| compound | space group | system | theory | ΔV/V_0 [%] |
|---|---|---|---|---|
| TaTiNb2Cu4 | P4mm, No. 99 | external pressure of 8 GPa | r²SCAN | -4.174 |
| strontium germanate | R32, No. 155 | external pressure of 5 GPa | PBE | -3.762 |
| Te2MoO9 | P-3m1, No. 164 | external pressure of 9 GPa | PBEsol | -3.974 |
| PbSi5C5Sn | P3m1, No. 156 | external pressure of 4 GPa | rev-vdW-DF2 | -4.455 |
| Sb4Al2P3As3 | P3m1, No. 156 | external pressure of 4 GPa | PBE+D3(BJ) | -10.31 |
| InGaAl2N4 | P-6m2, No. 187 | external pressure of 6 GPa | r²SCAN | -3.139 |
| PbSiP2 | R3m, No. 160 | external pressure of 4 GPa | rVV10 | -9.703 |
| TiSiC2 | P3m1, No. 156 | external pressure of 6 GPa | PBE | -3.064 |
| CsInCl4 | P42/nmc | at 8 GPa | PBEsol | -28.41 |
| ZrRuSi | P-62m | at 12 GPa | PBEsol | -5.070 |
| LaBiGa2O6 | P4/mmm | at 10 GPa | PBE | -4.975 |
| AlBN2 | R3m | at 2.5 GPa | PBEsol | -0.974 |